Calculations on Hf4ZrS6Se4 (P3m1) (at 0.5 GPa) with MVS yield a hole effective mass (harmonic mean over directions) of 0.366 mₑ.
Calculations on CTe2 (carbon ditelluride) (Pbcn) (under biaxial strain of +1.6% in the (001) plane) with r2SCAN+D3(BJ) yield a hole effective mass (harmonic mean over directions) of 0.550 mₑ, an E_strain of 0.731 meV/atom and an average in-plane stress (tensile positive) of 0.204 GPa.
With rVV10, we obtain for La2GeBr2 (R-3m) (remark: doubtful) a hole effective mass (harmonic mean over directions) of 0.790 mₑ.
With revTPSS, we obtain for zinc scandium aluminum oxide (Zn2Sc3AlO8) (R-3m) a hole effective mass (harmonic mean over directions) of 0.943 mₑ.
With r2SCAN+D3(BJ), we obtain for C14H8N2Se3 (Pca2_1) (pressurized to 2 GPa) a hole effective mass (harmonic mean over directions) of 3.428 mₑ.
Calculations on Cd6S5Te (R3) (+1% [1-100] uniaxial strain) with r2SCAN yield a hole effective mass (harmonic mean over directions) of 0.420 mₑ, an E_strain of 0.327 meV/atom and a uniaxial normal stress (compression negative) of 0.457 GPa.
Calculations on LaZrNO2 (I2_12_12_1) with PBEsol yield a hole effective mass (harmonic mean over directions) of 1.180 mₑ.
With PBEsol, we obtain for Ruddlesden-Popper Ba2ZrO4 (I4/mmm) (+3% shear strain between [001] and [100]) (remark: doubtful) a hole effective mass (harmonic mean over directions) of 1.532 mₑ.
With PBEsol, we obtain for scheelite-type yttrium vanadate a hole effective mass (harmonic mean over directions) of 2.104 mₑ.
With LAK, we obtain for Ag2CO3 (P21/m) (-1.5% uniaxial strain along [100]) (remark: doubtful) a hole effective mass (harmonic mean over directions) of 1.276 mₑ.
Calculations on moganite (silicon(IV) oxide) ([010], [001] shear strain component = +4.5%) with PBEsol yield a hole effective mass (harmonic mean over directions) of 3.004 mₑ, an E_strain of 0.916 meV/atom and a shear stress of 0.506 GPa.
With PBEsol, we obtain for SnSeO (P3_1) (under biaxial strain of +0.5% in the (0001) plane) a hole effective mass (harmonic mean over directions) of 1.353 mₑ, an E_strain of 0.044 meV/atom and an average in-plane stress (tensile positive) of 0.167 GPa.
With HISS+SOC, we obtain for cesium rubidium nickel carbide (CsRbNiC2) (P-6m2) (remark: doubtful) a hole effective mass (harmonic mean over directions) of 0.623 mₑ.
Calculations on sodium lead lanthanum bromide (NaPbLaBr6) (P3) with r2SCAN yield a hole effective mass (harmonic mean over directions) of 1.175 mₑ.
With PBEsol, we obtain for ordered Mg0.5Zn0.5O (Pmmn) a hole effective mass (harmonic mean over directions) of 1.384 mₑ.
Calculations on KTlCdSnSe4 (I222) with PBEsol (remark: doubtful) yield a hole effective mass (harmonic mean over directions) of 1.100 mₑ.